Calculated properties

CoNiCu3 in I4mm
functional: PBEsol
DOS within ~0.2 eV of EF: 0.616 states/eV per atom
spin polarization near the Fermi level: -45.13 %
G_Hill: 80.26 GPa
E_Hill: 211.2 GPa
elastic stiffness coefficient c11: 333.1 GPa
elastic stiffness coefficient c12: 87.66 GPa

MnCo4Ga5 in P4/mmm
functional: PBEsol
DOS within ~0.2 eV of EF: 0.474 states/eV per atom
spin polarization near the Fermi level: 1.52 %
G_Hill: 81.04 GPa
E_Hill: 211.6 GPa
elastic stiffness coefficient c11: 282.2 GPa
elastic stiffness coefficient c12: 121.9 GPa

TaSn2(11-20) surface in P6222, 11.6 Å thick film
functional: HSE06
DOS within ~0.2 eV of EF: 0.430 states/eV per atom

MgLa3Y2(110) surface in P4/mmm, 10.3 Å thick film
functional: PBEsol
DOS within ~0.2 eV of EF: 1.612 states/eV per atom

ZrTaC(110) surface in C2/m, 12.1 Å thick film
functional: AM05
DOS within ~0.2 eV of EF: 0.737 states/eV per atom

MnSi2 in I4/mmm, (001) surface, 3.7 Å film
functional: HSE06
DOS within ~0.2 eV of EF: 0.257 states/eV per atom
spin polarization near the Fermi level: -28.38 %
highest spin moment of any atom: 3.362 Bohr magnetons

WRh4Pt4(001) surface in I4/mmm, 3.9 Å thick film
functional: PBEsol
remark: doubtful
DOS within ~0.2 eV of EF: 1.036 states/eV per atom

HfZr2TiN4 in P-6m2, (11-20) surface, 6.2 Å film
functional: r²SCAN+SOC
DOS within ~0.2 eV of EF: 0.475 states/eV per atom

MgGa2Al2(100) surface in I4/mmm, 8.2 Å thick film
functional: r2SCAN
remark: doubtful
DOS within ~0.2 eV of EF: 0.328 states/eV per atom

CoCu3Al5 in I-4m2
functional: PBEsol
DOS within ~0.2 eV of EF: 0.572 states/eV per atom
spin polarization near the Fermi level: -30.14 %
G_Hill: 37.18 GPa
E_Hill: 100.2 GPa
elastic stiffness coefficient c11: 162.5 GPa
elastic stiffness coefficient c12: 79.99 GPa

Ta2MoN3(11-20) surface in P-6m2, 5.8 Å thick film
functional: r2SCAN
DOS within ~0.2 eV of EF: 0.604 states/eV per atom

Mg3IrCu(110) surface in Cmcm, 8.6 Å thick film
functional: HSE06
remark: doubtful
DOS within ~0.2 eV of EF: 0.309 states/eV per atom

PdAu3Al in C2/m
functional: r²SCAN+D3(BJ)-ATM
DOS within ~0.2 eV of EF: 0.272 states/eV per atom

Ca6Zn5Sn(100) surface in Immm, 7.7 Å thick film
functional: LDA
DOS within ~0.2 eV of EF: 0.697 states/eV per atom

Ba2Sr3Ca4(100) surface in C2/m, 8.3 Å thick film
functional: r²SCAN+SOC
DOS within ~0.2 eV of EF: 1.384 states/eV per atom

IrCo7Ni2(100) surface in C2/m, 18.7 Å thick film
functional: PBEsol
DOS within ~0.2 eV of EF: 1.268 states/eV per atom
spin polarization near the Fermi level: -56.97 %
highest spin moment of any atom: 1.895 Bohr magnetons